Simulation summary

Ca4CI4 (I4/mmm), at 1.5 GPa
functional: DFT (r2SCAN)
cell length a: 5.351 angstrom
c lattice constant: 18.05 angstrom
density: 4.368 g/cm^3
average nearest-neighbor distance: 2.912 angstrom
min. I–1NN distance: 3.258 angstrom
d_max from I to its first coordination shell: 3.303 angstrom

HfSSe, 2D slab, under an in-plane biaxial strain of +0.5%
functional: DFT-PBEsol
remark: doubtful
ionization energy: 5.71 eV

orthorhombic MoCoNiSi₆ (Imm2)
functional: PET-OMat-S (machine-learned potential)
arithmetic mean of the Voigt and Reuss shear moduli: 54.26 GPa
Hill-averaged Young's modulus: 145.2 GPa

trigonal HfTi₃AlN₃ (P3̄m1), uniaxial strain ∥ [0001]: +2.4%
functional: PET-OMat-S (machine-learned potential)
atomic volume: 12.2 Å3/atom